First-principles data

interphase-boundary diffusion of Zn along coincidence-matched Mo(110)/β-Si3N4(0001), near-coincidence 15:2 cell, rotated through 19.5°, Si3N4 layer under 3.6% and 1.5% in-plane strain / RPBE (remark: the same calculation in r2SCAN missed its lab check; an idealized interface) / relative energy of substitutional Zn, referenced to the most stable Zn state there: 0.00 eV / ΔE(Zn_Mo–V_Mo) vs. the lowest-energy Zn configuration there: 0.76 eV / ΔE of the Zn interstitial or interstitialcy vs. the most stable Zn configuration there: 0.68 eV